Computed values

Task: estimate the RPBE-D3//r2SCAN+rVV10 result for acetylacetone (enol) adsorbed on bare α-Al2O3(0001) (coverage 0.73 per nm², reacted: split into C5H7O2 (on Al) and H (on O), 1 O-H bond opened) (remark: other products may be lower).
Answer: reactive adsorption energy from the gas (negative if exothermic) -2.81 eV

Task: estimate the rev-vdW-DF2//r2SCAN+rVV10 result for SiF4 adsorbed at the a-Si3N4 surface with 4.3 nm⁻² NH2 and 4.3 nm⁻² NH (coverage 0.86 per nm², reacted: split into SiF3 (on N) and F (on Si), 1 Si-F bond opened) (remark: not checked against measurements; one small patch, and a learned potential made the glass; the surface is metastable, as it has a lower form; other products may be lower).
Answer: reactive adsorption energy from the gas (negative if exothermic) -1.11 eV

Task: estimate the RPBE-D3//r2SCAN+rVV10 result for EtSH adsorbed on hydroxylated bixbyite In2O3(111), with 3.4 bridging OH per nm² (coverage 0.56 per nm², reacted: split into C2H5S (on In) and H (on O), 1 S-H bond opened) (remark: not checked against measurements; other products may be lower).
Answer: reactive adsorption energy from the gas (negative if exothermic) -1.09 eV

Task: estimate the RPBE-D3//r2SCAN+rVV10 result for nitrogen adatom on silicon (111) whose top-layer atoms each carry one hydrogen atom (coverage 0.87 per nm², reacted: NH (with H from the surface, on Si)) (remark: not checked against measurements; other products may be lower).
Answer: reactive adsorption energy from the gas (negative if exothermic) -3.98 eV

Task: estimate the rev-vdW-DF2 result for CoCp(CO)2 adsorbed on Ir(111), with a quarter layer of O in fcc hollows (2×2) (coverage 0.98 per nm², reacted: split into CoC6H5O (on Ir) and CO (on Ir), 1 Co-C bond opened) (remark: not checked against measurements; other products may be lower).
Answer: reactive adsorption energy from the gas (negative if exothermic) -2.87 eV

Q: What does RPBE-D3//r2SCAN+rVV10 give for GaMe3 adsorbed on bare rutile TiO2(110) (coverage 0.87 per nm², reacted: split into GaC2H6 (on O) and CH3 (on O), 1 Ga-C bond opened) (remark: not checked against measurements; electrons probably enter the slab's conduction band, so it's sensitive to the cell and method; depends on the slab's thickness; other products may be lower)?
A: The reactive adsorption energy from the gas (negative if exothermic) is -1.26 eV.

Task: estimate the rev-vdW-DF2//r2SCAN+rVV10 result for MoF6 adsorbed on the fluorinated wurtzite ZnO(10-10) surface with a surface F density of 11.9 nm⁻² (coverage 0.75 per nm², reacted: split into MoOF5 (with O from the surface, on Zn) and F (on Zn), 1 Mo-F bond opened) (remark: not checked against measurements; the surface is metastable, as it has a lower form; other products may be lower).
Answer: reactive adsorption energy from the gas (negative if exothermic) -1.12 eV

Task: estimate the rev-vdW-DF2//r2SCAN+rVV10 result for hexafluoroacetylacetone (enol) adsorbed on bare Cu2O(111) (coverage 0.81 per nm², reacted: split into C5HO2F6 (on Cu) and H (on O), 1 O-H bond opened) (remark: not checked against measurements; other products may be lower).
Answer: reactive adsorption energy from the gas (negative if exothermic) -1.33 eV